formula & symmetry & system & theory & remark & r²SCAN co-adsorption energy of adjacent H2 fragments [eV] \\
\hline
ZrNiGe & #62 & (210) surface plane & r2SCAN & on (210), next to Ni and Zr & -1.00 \\
chalcopyrite MgGeAs2 & - & (102) surface plane & r2SCAN & on (102), next to As and Ge & -0.84 \\
PrAg8Al4 & I4/mmm & (101) surface & r2SCAN & on the PrAg2Al2 side of (101), next to Al and Pr & -0.90 \\
Fe8Ga & R-3 & (10-11) surface & r2SCAN & on (10−11), next to Fe and Ga & -0.64 \\